Calculated properties

Crystal, Case, Theory, Remark, Bond length Ta-H [Å], Shortest bond length Ta-Ta [Å], Longest bond length Ta-Ta [Å]
bare Ta(110), "surface Ta atom (bonded to H and 10 Ta; level with the adsorbate-free surface's top heavy atom; one of 2 alike) beside reacted HBr (split into Br (on Ta) and H (on Ta)), coverage 0.81 per nm²", r²SCAN+rVV10, other products may be lower, 2.01, 2.76, 3.34